When Sc4OsPt3 [Im-3m] (spin-orbit: if heavy) is calculated with derived from Eliashberg theory (on r2SCAN's linear response, with PBEsol's spin-orbit correction), the defect-free depairing current density jdp is 0.00 MA/cm².